[DFT-PBEsol] NH₂/NH-terminated β-Si₃N₄(0001) (6.0 NH₂ nm⁻², 6.0 NH nm⁻²), band of the N-N stretch of NH2 bonded to N (one mode per cell) at the reacting site after the step N-MoF5* + N2H4 → N-MoF4(NHNH2)* + HF (earlier: MoF6 binds at N-H and loses F as HF; one surface proton had also moved), cell covering 1.5 square nanometres (remark: the product may have lower forms): mean length of the stretching bonds = 1.371 Å
[DFT-PBEsol] amorphous SiO₂ slab bearing 4.1 OH per square nanometer of surface, band of the antisymmetric Mo-Cl stretch of Cl bonded to Mo (one mode per cell) at the reacting site after the step O-H* + (O)2MoCl3* → (O)3MoCl2* + HCl (earlier: MoCl5 binds at O-H and loses Cl as HCl, then the grafted group loses Cl as HCl to another O-H), cell covering 1.5 square nanometres (remark: one small patch, and a learned potential made the glass; the product may have lower forms): mean length of the stretching bonds = 2.259 Å
[r²SCAN+rVV10] amorphous InGaZnO₄ slab bearing 6.9 OH per square nanometer of surface, band of the Ga-O stretch of O bonded to two Ga and In (mixed with the In-O stretch of O bonded to two Ga and In; one mode per cell) at the reacting site after the step O-GaMe2* + H2O → O-GaMe(OH)* + CH4 (earlier: GaMe3 binds at O-H and loses Me as CH4), cell covering 1.2 square nanometres (remark: one small patch, and a learned potential made the glass; the product may have lower forms): mean length of the stretching bonds = 1.882 Å, Cartesian force constant between the bond's two atoms (along the bond) = 10.3 eV/Å², share of the named motion in the band = 33 %